{"compound": "HfZrO4", "space_group": "Pc", "system": "F on O's site next to Sc on Hf's site, polar orthorhombic phase, Hf and Zr in alternate (001) planes, charge -1, spin 1/2, on the O site with 2 Hf and 1 Zr at a mean 2.11 Å, about C1 symmetry, nucleus: Zr with 6 O at 2.08 to 2.27 Å and 1 F at 2.34 Å, with the most spin", "method": "HSE", "remark": "hardly checked against measurements for such a metal; much of the isotropic part may be the PAW potential's error; the isotropic part is numerically unsure by about 3 MHz; the orbital term is left out, and may be large; the isotropic part lacks core polarization", "a_iso(⁹¹Zr) [MHz]": 63.2}
{"compound": "monoclinic ZrO2", "space_group": "P21/c", "system": "Cl on O's site next to Ga on Zr's site, charge -1, spin 1/2, on the O site with 3 Zr at a mean 2.09 Å, about C1 symmetry, nucleus: Zr with 6 O at 2.12 to 2.29 Å and 1 Cl at 2.51 Å, with the most spin", "method": "DD-PBE0 on HSE06 geometries", "remark": "hardly checked against measurements for such a metal; this charge is never the stable one; much of the isotropic part may be the PAW potential's error; the isotropic part is numerically unsure by about 3 MHz; the orbital term is left out, and may be large; the isotropic part lacks core polarization", "a_iso(⁹¹Zr) [MHz]": 63.7}
{"compound": "zircon-type ZrSiO₄", "system": "(N(O) + P(Si)) complex, charge -1, spin 1/2, about C1 symmetry, nucleus: Zr with 8 O at 2.20 to 2.32 Å, with the most spin", "method": "r2SCAN on HSE06 geometries", "remark": "hardly checked against measurements for such a metal; this charge is never the stable one; much of the isotropic part may be the PAW potential's error; the isotropic part is numerically unsure by about 3 MHz; the orbital term is left out, and may be large; the isotropic part lacks core polarization; in a test radical the isotropic part was over 25% off the all-electron value", "a_iso(⁹¹Zr) [MHz]": 157}